| compound | case | functional | remark | result |
|---|---|---|---|---|
| reaction HfH(cyclo[CCHCHCHCH])* → Hf(cyclo[CCHCHCHCH])* + H* on Hf/N-terminated HfN(100) | - | r2SCAN+rVV10//rev-vdW-DF2 | this method puts whole depositions too far uphill | energy change of the surface reaction, each species adsorbed on its own 0.85 eV |
| non-crystalline In-Zn oxide of metal composition In:Zn = 2:1 | O atom (bonded to 3 In; 2.71 Å from the defect) at interstitial H (charge -1; as H on metal; nearest metals In at 1.9 Å, In at 2.0 Å, Zn at 2.9 Å, In at 3.1 Å and In at 3.1 Å) | HSE06 on r2SCAN geometries | such values missed their lab check; a learned potential made the glass; usually not the lowest form at this charge | C_Q (e²qQ/h) of ¹⁷O 3.88 MHz |
| S-decorated Si dangling-bond defect (two Si-Si back bonds, one Si-O back bond) close to the Si(001)-HfO$_2$ interface | 0.5 Å beneath the top (001) surface of Si in contact with HfO$_2$, interface 1 | DFT (r2SCAN) | one site in one model; the site was built around H, so may be tight; a lower structure may be missing; the passivant also bonds to other atoms; not checked against measurements | passivation reaction energy (negative if exothermic) exchanging atoms with orthorhombic S8 (Fermi level at mid-gap of Si) -1.56 eV; passivation energy ΔE$_{pass}$ with H$_2$S as precursor and H$_2$ as by-product (negative = exothermic), E$_F$ at midgap of Si -1.28 eV |
| F-covered monoclinic HfO$_2$(-111), 18.3 F atoms/nm² | reaction Hf* + 4 F* + 3 Hhfac(g) → Hf vacancy + HfF(hfac)3(g) + 3 HF(g) at a top Hf atom (originally bonded to 6 F; already out on the surface, 6.3 Å from its lattice site), restructured surface, 1.31 nm² supercell | r2SCAN+rVV10 | this method missed its lab check on which materials etch; the surface has many rebuilt forms, and lower ones may exist; the surface is metastable, as it has a lower form | overall reaction energy per removed atom 1.99 eV |